{"compound": "tetragonal CsBrF2", "space_group": "P4/mmm, #123", "method": "DFT-HSE06", "V/N [Å^3/atom]": 27.6}